DFT results

| Crystal | Space group | System | Theory | Remark | Result |
|---|---|---|---|---|---|
| the aqueous reaction H3PO4 + H12N4O2Si4 (SMILES O[Si]1(O)N[SiH2]N[SiH2]N[SiH2]N1) → Si(OH)2(OP(O)(OH)2)(NHSiH2NHSiH2NHSiH2NH2) | - | undissociated molecules at 1 mol/L in pure water, no explicit solvent | ωB97M-V/C-PCM//B3LYP-D4 | checked against only a few measurements | ΔG at 25 °C -51.0 kJ/mol |
| gaseous BOF2 | - | name: difluorooxoboron | binary-encounter-Bethe (BEB) theory on Hartree-Fock orbitals with an ωB97M-V threshold | not checked against measurements | electron-impact total ionization cross section (TICS) at 15 eV 0.0209 Å²; electron-impact total ionization cross section (TICS) at 20 eV 0.269 Å²; electron-impact total ionization cross section (TICS) at 30 eV 1.55 Å²; electron-impact total ionization cross section (TICS) at 50 eV 3.14 Å²; electron-impact total ionization cross section (TICS) at 70 eV 3.88 Å²; electron-impact total ionization cross section (TICS) at 100 eV 4.27 Å² |
| Pt_Se point defect in suspended monolayer 2H-MoSe2 | - | - | rev-vdW-DF2 | not checked against measurements | formation energy when neutral (from fcc Pt and solid Se) 2.72 eV |
| a-InGaZnO4 (cooling rate 3 K/ps) | - | O atom (neighbours Zn at 1.84 Å (which has 4 O), Zn at 1.91 Å (4 O), In at 2.03 Å (5 O); 2.3 Å from the defect) at an O vacancy holding one H (charge -1; as H on metal; the missing O was bonded to 2 In and 1 Zn; nearest metals In at 1.8 Å, In at 1.8 Å, Zn at 2.0 Å, Ga at 3.0 Å and Ga at 3.4 Å) | LAK ΔSCF on r²SCAN geometries | not checked against measurements; a learned potential made the glass; metals trap two of the electrons, and in HSE06 such forms are almost never as stable as charge +1; without the cell's charged background, about 0.2 eV higher per unit of positive charge | ΔE_B(O 1s) with respect to the pristine-film O average -0.97 eV |
| intermetallic Zr3Rh5 | Cmcm | relaxed using the r2SCAN functional, b the shortest axis and a the longest | LAK + Boltzmann transport with a constant mean free path | not checked against measurements | transverse ordinary magnetoresistance Δρ/ρ_0 (three-axis mean, B × mean free path = 100 T·nm) 1.7 %; transverse ordinary magnetoresistance Δρ/ρ_0 (three-axis mean, B × mean free path = 1000 T·nm) 34 %; orbital Δρ/ρ (B ∥ I, three-axis average, Bℓ = 100 T nm) 0.70 %; orbital Δρ/ρ (B ∥ I, three-axis average, Bℓ = 1000 T nm) 18 % |
| Ta2N | P-3m1 | randomly placed W atoms on Ta sites, 12.1 per 100 lattice sites, or 18% of the Ta sites | r²SCAN on PBEsol geometries | a cell changed shape, which a film might not allow | approx. Ta share of PDOS(E_F) 74 %; approx. N share of PDOS(E_F) 7 %; approx. W share of PDOS(E_F) 19 % |
| molybdenum silicide Mo3Si | Pm-3n | P-on-Mo substitution | r²SCAN + defect scattering theory | not checked against measurements | residual resistivity per atomic percent in the dilute limit 15.0 μΩ cm per at.% |
| the gas-phase dissociative electron attachment e⁻ + AuO → Au⁻ + O | - | - | CCSD(T)//ωB97X-D3(BJ) | not checked against measurements; includes a large, rough spin-orbit shift | thermodynamic threshold (T = 0 K) -0.10 eV |
| Si-I | - | interstitial O atom neighboring an interstitial C atom, lowest-energy structure taken separately for each charge | HSE06 hybrid DFT | - | ΔV_rel (q = +1, E_F = E_V) 16.6 Å^3; relaxation volume in charge state +1 with the Fermi level at the conduction band minimum 13.8 Å^3; min. slope of formation energy vs. (001) biaxial tensile strain across orientational variants of the defect, q = +1, E_F = VBM -214 meV/%; maximum dE_f/dε over defect orientations for biaxial tensile strain in the (001) plane, q = +1, E_F at the VBM 44 meV/%; dE_f/dε for uniaxial stress ∥ [110] (ε > 0 in tension, q = +1, E_F = E_VBM, min. over orientations) -158 meV/%; max ∂E_form/∂ε for [110] uniaxial stress, tension positive, maximum taken over orientations, charge state q = +1, ε_F = VBM 50 meV/% |
| amorphous HfO2 with 6.7 OH per nm² | - | reaction [C4H11O3P]* + Ru(tmm)(CO)3 → [C4H11O3P]Ru(tmm)(CO)2* + CO (Ru(tmm)(CO)3 = tricarbonyl(trimethylenemethane)ruthenium) at a full inhibitor layer of butylphosphonic acid (bound by BuPO3H2 + OH* → PC4H10O3* + H2O; 3.3 per nm²), 1.19 nm² cell, gas at 10 Pa | transition-state theory on HSE06-D3(BJ)//r²SCAN+rVV10 | not checked against measurements; one patch of a glass that a learned potential made; with estimated vibrations | lg(r_net / s⁻¹) per site, competing pathways excluded, T = 150 °C -22.1; lg(r_net / s⁻¹) per site, competing pathways excluded, T = 250 °C -17.9; lg(r_net / s⁻¹) per site, competing pathways excluded, T = 350 °C -15.1 |
| diamond-cubic Ge | Fd-3m | Bi on Ge's site, charge +1, no free-carrier scattering, 1e20 defects/cm³ | PBEsol (partly with r²SCAN force constants) + T-matrix and Boltzmann transport | the same calculation in r2SCAN missed its lab check on dopants that give free carriers; the host's gap nearly or wholly closes in this functional | lattice thermal conductivity at 300 K with defect scattering from the mass difference only 32.8 W/mK; phonon thermal conductivity at 300 K with defect-induced force-constant changes but no mass difference 43.6 W/mK |
| GaEt3 adsorbed on dried amorphous SiO2, with strained, exposed Si and 1.4 free OH per nm² | - | coverage 0.69 per nm², reacted: split into GaC4H10 (on O) and C2H5 (on Si), 1 Ga-C bond opened | RPBE-D3//r²SCAN+rVV10 | the same calculation in r2SCAN+rVV10 missed its lab check; one small patch, and a learned potential made the glass; the surface is metastable, as it has a lower form; other products may be lower | energy change on reactive adsorption of the gas-phase molecule (negative if exothermic) -3.15 eV |
| a shorted capacitor of polar (Pca21) ZrO2 (001) between Mo(110) electrodes | - | 6 cation planes thick, bcc Mo strained to fit the film, abrupt single-domain model, polarization counted from cubic fluorite | PBEsol on r²SCAN+rVV10 geometries | the same calculation in r2SCAN+rVV10 missed its lab check; the film is so thin that its interfaces distort its middle; includes any change in the interface's bonding | n-type Schottky barrier for P away from the electrode relative to P toward it 0.10 eV |
| tantalum nitride TaN | P-6m2 | WC-type, (0001)[1-100] shear, other stress components relaxed | r2SCAN meta-GGA | - | stiffness of the softest long-wavelength acoustic mode at a shear strain of 14% 57.2 GPa |
| Ga,F-codoped monoclinic ZrO2 (P21/c) with Ga on 6.25% of cation sites and F on 3.12% of anion sites | - | fully relaxed Zr30Ga2O62F2 supercell, one special quasi-random structure | r²SCAN+rVV10 | - | average effective coordination number of F 3.0; average bond length of F 2.233 Å |
| hafnon (HfSiO4) | - | Al-on-Si substitution, charge +1, spin 1, about C2 symmetry, nucleus: O with 1 Si at 1.63 Å and 2 Hf at 2.13 to 2.27 Å, 2.79 Å from the atom with the most spin, mean of 2 alike | r²SCAN on HSE06 geometries | a lower, rearranged state exists | ¹⁷O quadrupole coupling constant -2.30 MHz; Voronoi atomic spin population ρ 0.036 electrons |
| a-Ta2O5 (4.7 OH/nm²) | - | reaction [C2H3O2]* + MoO2Cl2 → Cl* + [C2H3O2]MoO2Cl* at a full inhibitor layer of acetic acid (bound by AcOH + OH* → C2H3O2* + H2O; 3.9 per nm²), less one molecule per cell,, in-plane cell area 1.27 nm² | r²SCAN+rVV10 | not checked against measurements; in the adsorbed product the ligand only bridges to the surface; one patch of a glass that a learned potential made; the slab has a lower form | adsorbed-product state energy with respect to the isolated reactants -1.27 eV |
| amorphous In-Ga-Zn oxide (In:Ga:Zn = 2:2:1) | - | O atom (bonded to 1 In, 1 Ga and 1 Zn; 3.15 Å from the defect) at interstitial H (charge -1; as a hydroxyl; nearest metals Ga at 2.3 Å, In at 2.5 Å, In at 2.7 Å, In at 2.9 Å and Zn at 3.2 Å) | LAK on r²SCAN geometries | such values missed their lab check; a learned potential made the glass; metals trap two of the electrons, and in HSE06 such forms are almost never as stable as charge +1 | oxygen-17 quadrupolar coupling C_Q -5.61 MHz |
| Co(acac) adsorbed on Co/Si-terminated CoSi(100) | - | acac: acetylacetonate | rev-vdW-DF2 | this method missed its lab check | formation energy (reference phases: Co(s), CH4(g), H2O(g), H2(g)) 4.23 eV |
| amorphous In-Ga-Zn oxide (In:Ga:Zn = 1:3:2) | - | O atom (bonded to 3 Ga and 1 Zn; to 3 Ga without the defect; 3.33 Å from the defect) at an O vacancy (charge +2; the missing O was bonded to 1 In, 1 Ga and 1 Zn; nearest metals Zn at 1.7 Å, Ga at 2.0 Å, In at 2.3 Å, Ga at 2.6 Å and Ga at 2.8 Å) | r2SCAN meta-GGA | such values missed their lab check; a learned potential made the glass; the sign means little, as η is near 1 | oxygen-17 quadrupolar coupling C_Q 3.10 MHz; asymmetry parameter of the nuclear quadrupole interaction 0.94 |
| periclase (MgO) | - | As-on-O substitution, 1E20 defects/cc, defect charge -1, free-carrier scattering off | r²SCAN + T-matrix and Boltzmann transport | this method missed its lab check on dopants that give free carriers | lattice thermal conductivity at 300 K with defect scattering from the mass difference only 44.8 W/mK |
| vacant O site near the boundary between non-crystalline HfO2 and non-crystalline InGaZnO4 | - | 2.0 Å into the amorphous InGaZnO4 from interface 2, total charge +1, reaction: H in the O vacancy → the vacancy + H on a nearby anion | r²SCAN + harmonic transition-state theory | one path at one site in one model; the reactants have a lower arrangement; only H's modes are counted; no tunnelling; not checked against measurements | H/D KIE for the forward step at 125 °C 1.9; H/D KIE for the forward step at 400 °C 1.6 |
| freestanding (110)-oriented nonpolar Pbcn ZrO2 thin film with a thickness of 4 cation layers | - | Miller indices referred to a 5.0 × 5.6 × 5.2 Å cell, clean surface | r²SCAN+rVV10 | not checked against measurements | parent-crystal ΔE vs. bulk monoclinic (P21/c) 142.5 meV per cation |
| amorphous In-Ga-Zn oxide (In:Ga:Zn = 3:1:2) | - | In atom (bonded to 5 O; 3.96 Å from the defect) at interstitial H (charge -1; as a hydroxyl; nearest metals In at 2.7 Å, In at 2.8 Å, In at 2.8 Å, Ga at 2.9 Å and Zn at 3.3 Å) | HSE06 on r²SCAN geometries | such values missed their lab check, which had only other elements; a learned potential made the glass; it may ionize in a larger cell; metals trap two of the electrons, and in HSE06 such forms are almost never as stable as charge +1 | C_Q(¹¹⁵In) 279 MHz |
| the reaction RuCl2(CO)3* + H* → RuCl(CO)3* + HCl* on Ru/Si-terminated CsCl-type RuSi(110) | - | - | harmonic transition-state theory on r²SCAN+rVV10//rev-vdW-DF2 | the same calculation in rev-vdW-DF2 missed its lab check on barriers | log10 k_fwd (s⁻¹ per site, unit coverages) at 200 °C 2.1; log10 k_fwd (s⁻¹ per site, unit coverages) at 300 °C 4.1; log10 k_fwd (s⁻¹ per site, unit coverages) at 400 °C 5.5; base-10 logarithm of the per-site reverse rate constant in s⁻¹ at 300 °C and unit coverages 8.5 |
| neutral Be atom interacting with a neutral S atom in vacuum | - | head-on approach along the lowest potential curve found, at the stated c.m. energy | scalar-relativistic ωB97M-V | not checked against measurements | r_min(E = 1 eV) 1.324 Å; r_min(E = 3 eV) 1.265 Å; r_min(E = 10 eV) 1.131 Å; r_min(E = 30 eV) 0.923 Å; r_min(E = 100 eV) 0.633 Å; r_min(E = 300 eV) 0.4328 Å |
| amorphous multicomponent oxide with In, Ga and Zn cations in a mole ratio of 1:1:4 | - | Zn atom (neighbours O at 1.94, 1.98 and 2.00 Å; nearest metal Ga at 2.80 Å; 1.84 Å from the defect) at an O vacancy (charge +1; the missing O was bonded to 1 Ga and 2 Zn; nearest metals Zn at 1.8 Å, Ga at 1.9 Å, Zn at 2.3 Å, Zn at 3.5 Å and Zn at 3.6 Å) | LAK on r²SCAN geometries | not checked against measurements; a learned potential made the glass; the isotropic part lacks core polarization; this form is never the stable one in HSE06 | A_iso(⁶⁷Zn) 168 MHz; principal ⁶⁷Zn hyperfine coupling constant of smallest magnitude 159 MHz; ⁶⁷Zn hyperfine tensor eigenvalue of second-largest magnitude 159 MHz; principal ⁶⁷Zn hyperfine coupling constant of largest magnitude 186 MHz |
| reaction Mo(CH2CHCH2)Cp(CO)2* → Mo(CH2CHCH)Cp(CO)2* + H* on Mo(110) precovered with 1.7 CH2CHCH2 per nm² | - | slab cell with a surface area of 1.75 nm² | harmonic transition-state theory on RPBE//rev-vdW-DF2 | may be too fast, as any rise to the separated fragments isn't counted | log10 of the reactive sticking coefficient at 300 °C, neglecting site blocking by the layer 0.0 |
| HfF4(100) with one added HfF4 unit | - | ligand transfer F* + SiCl4 → Cl* + SiFCl3, which hands Cl to the added Hf atom (originally bonded to 6 F), 1.52 nm² cell | HSE06-D3(BJ)//r²SCAN+rVV10 | not checked against measurements | adsorption energy before reaction (negative if bound) -0.56 eV; energy of the separated products relative to the separated reactants -0.09 eV; reaction energy before product desorption, relative to the separated reactants -0.75 eV; E_des of the gaseous product 0.65 eV; E_rxn for the most stable form of the surface found, isolated reactants to isolated products -0.26 eV |
| lutetium nickel boride LuNi4B | P6/mmm | (10-11)-oriented single crystal, current in the (10-11) plane at 90° to [-12-10], completely diffuse boundary scattering at the surfaces | r²SCAN + a Boltzmann size-effect model | not checked against measurements; its bulk resistivity comes from a calculation that missed its lab check | film resistivity ρ at t = 5 nm, T = 295 K 32.8 μΩ cm; film resistivity ρ at t = 10 nm, T = 295 K 23.7 μΩ cm; film resistivity ρ at t = 20 nm, T = 295 K 18.9 μΩ cm |
| β-Si3N4(0001) with 6.0 OH and 6.0 NH per nm², carrying the product of O-H* + Ru(EtCp)2 → O-Ru(EtCp)* + EtCpH | - | reaction Ru(EtCp)* + H2 → RuH* + EtCpH, 1.50 nm² cell | rev-vdW-DF2//r²SCAN+rVV10 | not checked against measurements; the slab has a lower form | adsorbed-product state energy with respect to the isolated reactants 0.13 eV; annealed-surface reaction energy, separated reactants to separated products 3.52 eV |
| gas-phase DEA pathway of SiF2(OSiH3) with SiF2⁻ as the ionic fragment and SiH3O as the neutral fragment | - | - | ωB97M-V//ωB97X-D3(BJ) | not checked against measurements | thermodynamic threshold (T = 0 K) 3.19 eV |